First-principles data

[r2SCAN+SOC] orthorhombic In2Pd3Au (No. 38), on the lattice of AuAg3In2: density of states within about 0.2 eV of the Fermi level = 0.427 states/eV per atom
[GAM] FeCoS2 (P-4m2): density of states within about 0.4 eV of the Fermi level = 0.611 states/eV per atom
[WC] trigonal W2HfC3 (No. 164), on the lattice of HfNb2C3: calculated band gap = 0.00 eV
[optB88-vdW] rutile IrO2, +3.38% shear strain between [100] and [001] (remark: without LO-TO splitting): highest zone-center phonon frequency = 736 cm-1; vs observed: unstrained IrO2 (rutile, P42/mnm): highest zone-centre phonon = 752 cm⁻¹ (A1g, highest of Raman-active modes only, Raman scattering)